| formula | symmetry | case | method | result |
|---|---|---|---|---|
| Hf2Co2SbAs | I-42d | - | fully quasi-harmonic phonons in HSE06 (with r²SCAN's k-mesh correction) | mean linear thermal expansion at 300 K in the full quasi-harmonic approximation by HSE06 7.7 10⁻⁶/K |
| MgBe2F6 | #139 | - | r²SCAN+U, scaled to measurement | energy of Mn²⁺'s emission from r2SCAN+U 2.48 eV |
| IrCuSn2 | P-3m1 | - | r²SCAN+rVV10 | volume 19 Å³/atom |
| Na3Ga3SiSe8 | #125 | - | DFT (r2SCAN) | density 4.15 g/cm³; energy above competing phases 9 meV/atom; cohesive energy 3.37 eV/atom |
| RbVF4 | #189 | - | r²SCAN+U | computed band gap 1.7 eV |
| CsIr6Zn4As2 | #123 | - | DFT (r2SCAN) | magnetic moment 0.0 μB/atom |
| CsLiMg2Te3 | P2221 | - | r²SCAN+rVV10 | magnetic moment 0.0 μB/atom |
| CuAlSi2As4 | #82 | - | hybrid DFT (HSE06) | formation energy -0.2 eV/atom |
| Ti2Fe3Si | #71 | - | r²SCAN+rVV10 | bulk modulus 238 GPa |
| Lu2Co(SO4)2(TeO3)2 | P-1 | - | r²SCAN+U | shear modulus 28 GPa; Young's modulus 70 GPa |
| Be4ThN4 | Cmmm | - | DFT (r2SCAN) | volume 10 Å³/atom |
| Ca5Ge2HI | #140 | - | DFT (r2SCAN) | magnetic moment 0.0 μB/atom |
| SrLa3Sc2Mg2Ge4H3 | P4/nmm | - | DFT (r2SCAN) | formation energy -0.8 eV/atom |
| AgCuZnSiS4(110) surface | #82 | slab: large | the study of adsorption in HSE06 (starting from r²SCAN's structures) | adsorption energy of CO by HSE06 -0.38 eV |
| TlInCl2 | #198 | - | DFT (r2SCAN) | volume 29 Å³/atom |
| Nb6I13F(111) surface | #41 | - | DFT (r2SCAN) | surface energy 0.1 J/m2 |
| Rb4Li3CuSe2S2 | P-4m2 | - | hybrid DFT (HSE06) | computed band gap 2.8 eV |
| Sr2Th3CSb3 | #193 | - | DFT (r2SCAN) | computed band gap 0.0 eV |
| SrSnTe2 | #6 | - | DFT (r2SCAN) | formation energy -1.1 eV/atom |
| Ta4PtZn2 | #71 | - | DFT (r2SCAN) | computed band gap 0.0 eV |
| ordered Mg0.25Cd0.5Zn0.25GeN2 | #7 | - | HSE06+D3 | computed band gap with spin-orbit coupling 3.09 eV; density 6.21 g/cm³; energy above competing phases 26 meV/atom |
| Nb3N2 | I4/mmm | (001) surface, sites: 1 | RPA, on RPBE's structures | adsorption energy of CO in the RPA -0.56 eV |
| Cu2VI5 | Cm | (20-1) surface, slab: large | DFT (r2SCAN) | adsorption energy of H2O by r2SCAN -0.24 eV |
| Sr4InAs3Te | #55 | neutral Te vacancy defect, Te-rich | r²SCAN+rVV10 | formation energy 4.4 eV |